Simulation summary

## InScRb₂O₄ (P2/m)
r2SCAN results
density: 5.42 g/cm³
energy above competing phases: 23 meV/atom
cohesive energy: 4.72 eV/atom

## TON-type SiO2 with 0 CH2 bridges
The DFT code (rVV10) results
stiffness under even strain: 23.5 GPa
static permittivity: 3.64
binding of H2O: 37.8 kJ/mol

## Mo2O5Cl2 (C2)
r2SCAN+D4 results
density: 3.68 g/cm³

## Na₂SiTeO₆ (R3)
r2SCAN results
volume: 11.4 Å³ per atom